Ga_Si near the interface of the SiO2-capped polar faces of GaN, 5.7 Å into the amorphous SiO2 from interface 2, the N face, (000-1), of GaN against SiO2, at a site bonded to 4 O
functional: r2SCAN
remark: one site in one model; shallow levels aren't counted
preferred charge state in the p-type limit (Fermi level at the GaN VBM): 0.00 e
q (EF at GaN CBM): -1 e

V_N + 2H defect close to the interface of Si3N4 on the polar faces of GaN, 6.0 Å into the GaN from interface 2, the N face, (000-1), of GaN against Si3N4
functional: r2SCAN
remark: one site in one model; shallow levels aren't counted; its depth differs with its charge
preferred charge state in the p-type limit (Fermi level at the GaN VBM): 3 e
q (EF at GaN CBM): 1 e

oxygen vacancy near the Al2SiO5/GaN(0001) interface, 5.0 Å into the amorphous Al2SiO5 from interface 1, the Ga face, (0001), of GaN against Al2SiO5, at a site bonded to 2 Al + 1 Si
functional: r2SCAN
remark: one site in one model; shallow levels aren't counted; a lower structure may be missing
preferred charge state in the p-type limit (Fermi level at the GaN VBM): 2 e
q (EF at GaN CBM): 0.00 e

interstitial oxygen close to the interface between Al2O3 and GaN(0001), 3.2 Å into the GaN from interface 1, the Ga face, (0001), of GaN against Al2O3, bonded to 4 Ga at charge +2, bonded to 2 Ga + 1 N at charge 0
functional: HISS
remark: one site in one model; shallow levels aren't counted; includes a wider rearrangement of the stack; the defect moves or rebonds away from this site
preferred charge state in the p-type limit (Fermi level at the GaN VBM): 2 e
q (EF at GaN CBM): 0.00 e

V_Ga near the interface of pseudomorphic Al0.25Ga0.75N on GaN(0001), 1.0 Å into the GaN from interface 1, the Ga face, (0001), of GaN against Al0.25Ga0.75N, at a site bonded to 4 N
functional: TASK
remark: one site in one model; shallow levels aren't counted; the defect moves or rebonds away from this site; a broken-symmetry spin state
preferred charge state in the p-type limit (Fermi level at the GaN VBM): 3 e
q (EF at GaN CBM): -3 e